First-principles data

DFT (PBEsol) predicts that famatinite Cu$_{3}$SbS$_{4}$ (space group I$\bar{4}$2m) (+1.5% biaxial strain in the (001) plane, other dimensions held) has an energy relative to the unstrained cell of 4.147 meV/atom and a mean in-plane stress, positive in tension of 2.430 GPa.
MACE-MPA-0 (machine-learned potential) gives CdSiCTe (space group P3m1) a volume of 22 Å³/atom.
DFT (PBE) gives the chromium titanium zirconium nitride CrTiZrN$_{3}$ (space group Imm2) (+0.5% biaxial strain in the (001) plane) a lattice constant a of 3.090 Å, a lattice constant b of 4.418 Å, a lattice constant c of 9.120 Å, a density of 6.218 g/cm³, a mean distance to the nearest neighbour of 2.116 Å and a shortest distance from Cr to its first shell of neighbours of 2.075 Å.
EAM (force field) predicts that bcc Nb has an energy relative to the fcc structure of -187.0 meV/atom.
DFT (PBEsol) gives 2H-BaMnO$_{3}$ (space group P6$_{3}$/mmc) (spins alternating (0001) planes) a net moment of 0.0 μB/atom.
Measurements on ZnS (P63mc) find a = 3.82, c = 18.71 Å (6H) and a density of 4.099 g/cm³ (6H). DFT-LDA gives 6H-ZnS (space group P63mc) a lattice constant a of 3.750 Å, a lattice constant c of 18.41 Å, a density of 4.332 g/cm³ and a mean distance to the nearest neighbour of 2.297 Å.
DFT-LDA gives alpha-Ge$_{3}$N$_{4}$ a hole mass (harmonic mean over directions) of 1.383 m_e.
DFT (PBEsol) gives Nb$_{3}$AsP$_{2}$ (space group Cm) (+4.5% biaxial strain in the (001) plane, other dimensions held) a mean distance to the nearest neighbour of 2.592 Å, a shortest distance from As to its first shell of neighbours of 2.660 Å and a longest distance from As to its first shell of neighbours of 2.692 Å.
SevenNet-0 (machine-learned potential) predicts that Ga$_{4}$N$_{3}$F$_{3}$ (space group C2) has a lowest optical phonon at the zone centre (negative if imaginary) of 87.65 cm⁻¹.
r2SCAN meta-GGA gives AuCu3Sn4 (space group Pmma) (+2% biaxial strain in the (001) plane, other dimensions held) a mean distance to the nearest neighbour of 2.698 Å, a shortest distance from Au to its first shell of neighbours of 2.670 Å and a longest distance from Au to its first shell of neighbours of 2.961 Å.
HSE06@PBE predicts that Sn2Ge3SiN8 (space group C2/m) (+1.6% uniaxial strain along [100]) has a calculated band gap of 2.1 eV.
MACE-MPA-0 (machine-learned potential) gives ordered Sn$_{1.25}$Ge$_{0.75}$Pb (space group P3m1) an elastic constant C44 of 8.84 GPa.
PBE+U predicts that Cu2NiF4 (space group Imma) has a net moment of 0.3 μB/atom.
PET-OMat-S (machine-learned potential) gives the lithium gold bromide LiAuBr$_{2}$ (space group R$\bar{3}$m) a volume of 23 Å³/atom.
DFT (PBEsol) predicts that the tantalum vanadium oxide TaVO$_{5}$ (space group P2$_{1}$/m) has an energy of formation of -2.6 eV/atom.
DFT (PBEsol) gives Ti4Cr4CN7 (space group Amm2) a density of states within about 0.4 eV of the Fermi level of 0.462 states/eV per atom and a spin polarisation near the Fermi level of 17.51 %.
DFT (PBE) predicts that HfNb3Si4 (space group Pmmm) (at 8 GPa) has a density of states within about 0.2 eV of the Fermi level of 0.472 states/eV per atom.
DFT (PBE) predicts that MoMn$_{4}$BP (space group Cmc2$_{1}$) has a lattice constant a of 10.25 Å, a lattice constant b of 7.969 Å and a lattice constant c of 7.596 Å.
When CoS (β, P63/mmc) is measured, the formation enthalpy is -0.429 eV/atom (298 K). DFT-LDA gives CoS (space group P4/nmm) an energy of formation of -0.6 eV/atom.
PBE+U predicts that the lead tin titanium oxide Pb$_{2}$SnTiO$_{6}$ (space group Fm$\bar{3}$m) (at 4.5 GPa) has a calculated smallest direct gap of 2.693 eV.
DFT (PBE) gives CdZn3STe3 (space group Pmm2) a lattice constant a of 4.313 Å, a lattice constant b of 8.724 Å, a lattice constant c of 6.043 Å, a density of 5.284 g/cm³ and a mean distance to the nearest neighbour of 2.569 Å.
PET-MAD-S 1.6 (machine-learned potential) gives ordered AlP$_{0.25}$As$_{0.75}$ (space group Pmm2) a lowest optical phonon at the zone centre (negative if imaginary) of 89.58 cm⁻¹.
As measured, GaP0.5As0.5 (alloy, F-43m) has a smallest direct gap of 2.04 eV (polycrystal, 1e+17 carriers per cm³, 300 K, electroreflectance). DFT (PBEsol) gives CuAu-ordered GaP$_{0.5}$As$_{0.5}$ (space group P$\bar{4}$m2) (-3% biaxial strain in the (001) plane) a calculated smallest direct gap of 1.170 eV.
MS2 gives ordered ZnS$_{0.25}$Se$_{0.75}$ (space group P3m1) (remark: doubtful: it includes the strain energy of another functional's geometry) an energy of formation of -0.7 eV/atom.